1. Ca1 Mn2 O14 P4 (P1, #1): r²SCAN+U principal EFG component Vzz at the Ca site -1.07 ×10²¹ V/m², ηQ(Ca) 0.05, Ca quadrupolar coupling magnitude 1.06 MHz, highest NQR transition frequency for Ca 0.227 MHz
2. Hf3SiN (Cmcm): DFT-r2SCAN principal EFG component Vzz at the Si site -0.50 ×10²¹ V/m², ηQ(Si) 0.71, principal EFG component Vzz at the N site -1.59 ×10²¹ V/m², ηQ(N) 0.85, N quadrupolar coupling magnitude 0.787 MHz, highest NQR transition frequency for N 0.758 MHz
3. Hf10 Ni1 Sb4 Sn1 (I422, #97): DFT-r2SCAN principal EFG component Vzz at the Ni site 4.91 ×10²¹ V/m², ηQ(Ni) 0.00, Ni quadrupolar coupling magnitude 19.2 MHz, highest NQR transition frequency for Ni 9.62 MHz, principal EFG component Vzz at the Sn site 7.93 ×10²¹ V/m², ηQ(Sn) 0.00
4. Sr5CaAl2O8F2 (Fmm2): DFT-r2SCAN principal EFG component Vzz at the Ca site 1.47 ×10²¹ V/m², ηQ(Ca) 0.50, Ca quadrupolar coupling magnitude 1.45 MHz, highest NQR transition frequency for Ca 0.303 MHz, principal EFG component Vzz at the Al site -1.62 ×10²¹ V/m², ηQ(Al) 0.17
5. Ba8 P4 Sb1 (F4̄3m, #216): r²SCAN+rVV10 principal EFG component Vzz at the Sb site 0.00 ×10²¹ V/m², principal EFG component Vzz at the P site -0.93 ×10²¹ V/m², ηQ(P) 0.00
6. Ag2 Y5 (C2/c, #15): DFT-r2SCAN principal EFG component Vzz at the Ag site -5.04 ×10²¹ V/m², ηQ(Ag) 0.87
7. C1 S2 V6 (C2/m, #12): DFT-r2SCAN principal EFG component Vzz at the C site 0.43 ×10²¹ V/m², ηQ(C) 0.13, principal EFG component Vzz at the S site 1.87 ×10²¹ V/m², ηQ(S) 0.99, S quadrupolar coupling magnitude 3.13 MHz, highest NQR transition frequency for S 1.81 MHz
8. La1 Rh4 Si4 Y1 (P4/mmm, #123): DFT-r2SCAN principal EFG component Vzz at the Rh site -2.46 ×10²¹ V/m², ηQ(Rh) 0.02
9. Au1 O1 Rb3 (P6₃/mmc, #194): r²SCAN+rVV10 principal EFG component Vzz at the Rb site 5.83 ×10²¹ V/m², ηQ(Rb) 0.48, Rb quadrupolar coupling magnitude 18.8 MHz, highest NQR transition frequency for Rb 9.76 MHz, principal EFG component Vzz at the O site -2.67 ×10²¹ V/m², ηQ(O) 0.00
10. F4 I1 Rb1 (C2/c, #15): DFT-r2SCAN principal EFG component Vzz at the Rb site -2.83 ×10²¹ V/m², ηQ(Rb) 0.46, Rb quadrupolar coupling magnitude 9.15 MHz, highest NQR transition frequency for Rb 4.73 MHz, principal EFG component Vzz at the I site -221 ×10²¹ V/m², ηQ(I) 0.02
11. Cu1 Ni3 (I4/mmm, #139): DFT-r2SCAN principal EFG component Vzz at the Cu site 0.14 ×10²¹ V/m², ηQ(Cu) 0.00, Cu quadrupolar coupling magnitude 0.755 MHz, highest NQR transition frequency for Cu 0.377 MHz
12. La1 Mn4 S8 (R3̄m, #166): DFT-r2SCAN principal EFG component Vzz at the La site -17.4 ×10²¹ V/m², ηQ(La) 0.00, La quadrupolar coupling magnitude 86.5 MHz, highest NQR transition frequency for La 18.5 MHz
13. Cu1 Ir2 Sc4 Zn1 (R3̄m, #166): DFT-r2SCAN principal EFG component Vzz at the Cu site 0.15 ×10²¹ V/m², ηQ(Cu) 0.00, Cu quadrupolar coupling magnitude 0.773 MHz, highest NQR transition frequency for Cu 0.387 MHz, principal EFG component Vzz at the Zn site -0.23 ×10²¹ V/m², ηQ(Zn) 0.00
14. Cl1 F1 Fe1 (P4₂/mmc, #131): r²SCAN+U principal EFG component Vzz at the Fe site 11.5 ×10²¹ V/m², ηQ(Fe) 0.05, principal EFG component Vzz at the Cl site 1.69 ×10²¹ V/m², ηQ(Cl) 0.00, Cl quadrupolar coupling magnitude 3.34 MHz, highest NQR transition frequency for Cl 1.67 MHz
15. Hg2 Rb2 Se1 Te2 (C2/m, #12): r²SCAN+rVV10 principal EFG component Vzz at the Se site 42.8 ×10²¹ V/m², ηQ(Se) 0.09
16. La3 Mg4 Y1 (P4/mmm, #123): DFT-r2SCAN principal EFG component Vzz at the Y site 1.76 ×10²¹ V/m², ηQ(Y) 0.00